diamond (C), substitutional barium impurity, charge state -2
functional: PBEsol
remark: from a small supercell, whose images affect the defect strongly
d_Ba–C (4 nearest C): 2.09 angstrom
Ba–C bond-stretching force constant (4 nearest C neighbours): 20.3 eV/Å²